First-principles data

PET-OMat-S (machine-learned potential) run on NbTiZnIn (space group No. 99) (remark: without LO-TO splitting) finished: highest optical phonon frequency at Γ = 236 cm-1
r2SCAN+rVV10 run on Fe8Ga (space group No. 139) finished: volume = 11.8 Å³/atom